Simulation summary

When a (100) slab of CoMnAs2 (Pmn21, no. 31) (film 6.9 angstroms in thickness) is calculated with DFT (LDA), the calculated E_gap is 0.00 eV.

We ran HSEsol on BaSrSbVO6 (Pm, no. 6) and found that its calculated E_gap is 0.00 eV.